Computed values

* a Si dangling bond (backed by three N) with added H near the interface of SiO2 on Si3N4, 2.0 Å into the amorphous Si3N4 from interface 1: HISS (remark: one site in one model; shallow levels aren't counted; a lower structure may be missing) lowest-formation-energy charge state across the whole amorphous Si3N4 band gap 0.00 e